With DFT (LDA), we obtain for Sc2IrNi in Fm-3m, #225 (remark: doubtful: it includes the strain energy of another functional's geometry) an E_form of -0.8 eV atom⁻¹.

Calculations on Ga2AsP in Pca21, #29 (2 + 2 superlattice) with hybrid DFT (HSE06) yield a cell volume per atom of 22 Å³/atom.

Calculations on a free-standing 2D crystal of HfSSe with DFT (LDA) (remark: doubtful) yield a valence band maximum below the vacuum level of 5.8 eV.

Calculations on a free-standing 2D crystal of SiP (two layers, parallel, P over P) with DFT (LDA) yield an electron affinity of 4.8 eV.

Calculations on RuBC in Pmm2, #25 (1 + 1 superlattice) with MACE-MPA-0 (machine-learned potential) yield an E_form of 0.3 eV atom⁻¹.

Calculations on VSe2 in R3m, #160 with rev-vdW-DF2 yield a density of states within about 0.4 eV of the Fermi energy of 0.611 states/eV per atom, a degree of spin polarisation around EF of -11.60 % and a highest spin moment of any atom of 0.745 Bohr magnetons.

Calculations on InGaV2O8 in P2, #3 (1 + 1 superlattice) with DFT-PBEsol yield an electron effective mass of 1.90 m₀.

Calculations on TiAu2 in P6/mmm, #191 with DFT (r2SCAN) yield an E_form of -0.3 eV atom⁻¹.